DFT results

According to r2SCAN, SrTaO3 (space group P4/mbm) has a shear modulus of 85.1 GPa, an elastic modulus of 222 GPa, a ν of 0.30, a crystallographic density Dx of 8.05 g/cm^3, a bulk modulus of 185 GPa and an AU of 0.80.

According to r2SCAN, Cu2TeS (space group P-4m2) has a shear modulus of 19.3 GPa, an elastic modulus of 53.5 GPa, a ν of 0.38, a crystallographic density Dx of 5.77 g/cm^3, a bulk modulus of 76.2 GPa and an AU of 0.89.

At the r2SCAN level, MgCu5Au6 (space group Immm) shows a shear modulus of 26.5 GPa, an elastic modulus of 74.9 GPa, a ν of 0.41, a crystallographic density Dx of 14.1 g/cm^3, a bulk modulus of 144 GPa and an AU of 10.

According to r²SCAN+U, CoAu2F8 (space group P2_1/c) has a shear modulus of 15.5 GPa, an elastic modulus of 39.1 GPa, a ν of 0.26, a crystallographic density Dx of 6.52 g/cm^3, a bulk modulus of 25.7 GPa and an AU of 1.4.